Simulation summary

1. low-density amorphous InGaZnO₄ (4.75 g/cm³), Ga atom (bonded to 4 O; 2.46 Å from the defect) at interstitial H (charge +1; as a hydroxyl; nearest metals Ga at 2.5 Å, Ga at 2.5 Å, Zn at 2.6 Å, In at 2.9 Å and In at 3.2 Å): DFT-r2SCAN (remark: such values missed their lab check; a learned potential made the glass; the structure isn't a minimum in HSE06) ⁷¹Ga quadrupole coupling constant (C_Q) -13.9 MHz, quadrupolar asymmetry 0.21